Simulation summary

Formula; System; Functional; Remark; Result
BaNiO₃(11-20)/Ca₄Bi₂O(001) interface; -; r2SCAN+rVV10; -; "ideal work of separation 1.27 J/m²; minimum interfacial distance 2.18 angstrom; interfacial dipole 0.65 eV"
Ag host with Hg solute; -; DFT-r2SCAN; -; "SFE change per unit solute content -0.766 mJ/m² per at.%; stacking fault energy of the pure metal 18.212 mJ/m²; change in crystal volume due to one solute atom 4.005 Å3"
R-3m Bi2Se3(0001) on P4mm BaTiO3(110); -; r2SCAN+rVV10 with HSE06 band edges; -; E_v(Bi₂Se₃) - E_v(BaTiO₃) 1.07 eV
monolayer MoTeSe stacked on monolayer HfS₂; -; r2SCAN+rVV10; -; "interlayer binding energy 15.72 meV/Å^2; interlayer spacing 3.366 angstrom; interfacial dipole -0.059 eV"
Zn(0001)/polar orthorhombic hafnia-structured HfO₂(110) stack; -; r2SCAN+rVV10; this method failed a lab check: a work of adhesion's change between two substrates; "ideal work of separation 1.02 J/m²; work of adhesion W_ad (at most 2γ_metal) 1.02 J/m²; Young's contact angle 41 degrees"
S_As at the interface of Al(001) with As-terminated GaAs(001); 1.56 × 10¹⁴ atoms per square centimeter; DFT-HSE06; "an idealized interface; the same calculation in r2SCAN failed its lab check on Si and Ge"; "electron SBH 0.31 eV; SBH for holes 1.04 eV"
Ge in the Au matrix (T = 650 K); -; DFT-r2SCAN; -; "Gibbs free energy of grain boundary segregation -0.342 eV; segregation energy at the most favorable site -0.466 eV; change in crystal volume due to one solute atom 0.752 Å3"
Be_In at the Au(001)/InP(001) interface; 1.43 × 10¹⁴ atoms per square centimeter; DFT-HSE06; "the reference site may not be converged; an idealized interface; the same calculation in r2SCAN failed its lab check on Si and Ge"; ΔE_seg (InP bulk → interface) -0.72 eV